| Crystal | Space group | Case | Theory | Result |
|---|---|---|---|---|
| HfSeTe (110) surface | F-43m | 11.0-Å-thick slab | MS-PBEl | E_vac − E_CBM 4.99 eV |
| Cd2HgSe3 | I-4m2 | Cl substituting for Se (next to 4 Cd), 1 in 15 | r²SCAN | lattice constant a 4.378 Å; cell parameter along the c axis 18.50 Å; average of the 4 shortest interatomic distances from the doping site 2.824 Å; relative change in volume per atom 1.329 % |